First-principles data

We ran rev-vdW-DF2 on the reaction Ir(EtCp)(cod)* → Ir(cyclo[CCH2CH2CHCHCH2CH2CH])(EtCp)* + H* on Ir(211) precovered with 5.5 H per nm² (1.82 nm² cell, cod: 1,5-cyclooctadiene) (remark: the barrier may be far too high, as the path may not begin at the reactant's lowest pose) and found that its transition-state C–H bond length for the bond being broken is 1.43 Å, its ν‡ (magnitude of the imaginary frequency, fixed slab) is 598 cm-1, its net adsorbate charge at the transition state from Bader analysis is -0.02 e and its ZPVE correction to the forward barrier height is -0.10 eV.
We ran LAK on r2SCAN geometries on a Ga atom (with a share of the trapped electrons; neighbours O at 1.92, 1.94 and 1.97 Å; nearest metal Ga at 2.48 Å; 1.56 Å from the defect) at an O vacancy with one H 2.9 Å away (charge -1; as H on metal; the missing O was bonded to 3 Ga; the metals nearest to the vacant site are Ga at 1.6 Å, Ga at 1.6 Å, Ga at 2.1 Å, Ga at 3.4 Å and Ga at 3.4 Å) in amorphous ternary oxide containing gallium and zinc in a mole ratio of 5 to 1 (remark: such values missed their lab check; a learned potential made the glass; metals trap two of the electrons) and found that its nuclear quadrupole coupling constant C_Q of ⁷¹Ga is 29.7 MHz and its electric field gradient asymmetry parameter is 0.79.